| Formula | Space group | Case | Functional | Remark | Result |
|---|---|---|---|---|---|
| triclinic ZrIn3TlTe4 | P-1 | - | SOGGA11 | doubtful: it includes the strain energy of another functional's geometry | ΔH_mix relative to Tl4ZrTe4 (C2/m) and In4ZrTe4 (C2/m) 5.137 meV atom⁻¹ |
| cubic ZnPtHfMg | F-43m | neutral Hf-on-Mg antisite defect, 32-atom cell, chemical potentials of the pure elements | PET-OMat-S (machine-learned potential) | - | E_form 0.29 eV |
| monoclinic InZnMg3 | C2/m | neutral Mg vacancy (next to 3 In, 7 Mg and 3 Zn), 30-atom supercell | r²SCAN+SOC | - | D(E) averaged from about 0.4 eV below to about 0.4 eV above EF 0.356 states/eV per atom |
| tetragonal Ag2MgGeSe4 | I-4 | (100) surface, film thickness 14.8 Å | r2SCAN | - | ionization potential 6.20 eV |
| La2S2Po | P-3m1 | Bi substituting for Po, 1 in 6 | r2SCAN | - | unit-cell parameter a 4.754 angstrom; cell parameter along the c axis 8.017 angstrom; ⟨d⟩ from the doped site to its 6 NNs 3.511 angstrom; change in average atomic volume 0.227 % |
| orthorhombic Sn2CdPd3Gd3 | Amm2 | - | BEEF-vdW | - | largest single-site spin moment (m_max) 6.786 μ_B |
| monoclinic ZrRb2Cl4Br2 | C2/m | (010) surface, film thickness 7.2 Å | HSE06 | - | γ_surf 0.06 J/m^2 |
| trigonal silver indium ditelluride | P3m1 | (11-20) surface, film thickness 9.1 Å | LDA | - | ionization potential 5.34 eV |
| TiMo3Si2C6 | P3m1 | Nb substituting for Ti, 1 in 4 | PBEsol | - | ΔE_sub 0.75 eV |
| orthorhombic PdCaP | Pmc21 | - | MACE-MPA-0 (machine-learned potential) | - | formation energy -1.02 eV/atom |
| monoclinic AlGaCaS4 | C2/c | Zn replacing Ga, 1 out of 6 | r2SCAN | - | unit-cell parameter a 7.482 angstrom; unit-cell edge length b 11.35 angstrom; cell parameter along the c axis 7.509 angstrom; ⟨d⟩ from the doped site to its 4 NNs 2.352 angstrom; change in average atomic volume -0.011 % |
| Y6ZnSe5 | C2/m | - | PET-MAD-S 1.6 (machine-learned potential) | - | modulus of rigidity (Hill average) 38.02 GPa; Young's modulus (Voigt–Reuss–Hill average) 96.54 GPa; VRH Poisson's ratio 0.270; polycrystalline longitudinal elastic wave velocity vl 4.635 km s⁻¹; shear sound speed (polycrystalline) 2.603 km s⁻¹; θD from the mean sound velocity 296.9 K |
| hexagonal AgSrSi | P63/mmc | Ge replacing Si, 1 out of 8 | r²SCAN+D3(BJ)-ATM | - | D(E) averaged from about 0.4 eV below to about 0.4 eV above EF 0.689 states/eV per atom |
| hexagonal AuAgCs2Te2 | P-6m2 | (11-20) surface, film thickness 7.1 Å | PBEsol | - | γ_surf 0.23 J/m^2 |
| monoclinic Cu2MgSiSSe3 | Cm | (010) surface, film thickness 7.9 Å | PBEsol | - | ionization potential 5.66 eV |
| tetragonal Sn3AlZn4Sr2 | P-4m2 | La replacing Sr, 1 out of 8 | r²SCAN+SOC | doubtful: it includes the strain energy of another functional's geometry | ΔE_sub -0.42 eV |